PtZn3Se3Te in P4/mmm by PW91 (remark: doubtful) → density of states within about 0.2 eV of the Fermi level 0.274 states/eV per atom
Li2RhAlO4 in P-3m1 by AM05 → mean electron effective mass 0.90 electron masses
ordered Hf0.5Zr0.5O2 in P2_1/m by SevenNet-l3i5 (machine-learned potential) → formation energy -3.40 eV per atom
WSiC2 in P3m1, -0.5% biaxial strain in the (0001) plane by PBEsol → volume 11.4 Å³ per atom
TiSSe, freestanding sheet, lattice fixed to that of SnSSe by SevenNet-0 (machine-learned potential) (remark: without LO-TO splitting) → highest zone-center phonon frequency 287 cm⁻¹
ordered In0.5Al0.5P0.5Sb0.375As0.125 in R3m, +0.5% (0001) biaxial strain by r²SCAN → energy relative to the unstrained cell 0.582 meV/atom, mean in-plane stress, positive in tension 0.689 GPa
ordered Ca0.5Sr0.5RuO3 in Imm2 by PW91 → net magnetic moment 0.38 μB per atom
tetragonal BiOCl in P4/nmm, at 6 GPa by revPBE+D3(BJ) → calculated band gap 2.86 eV [experiment: BiOCl (P4/nmm) at ambient pressure: band gap = 3.2 eV (indirect)]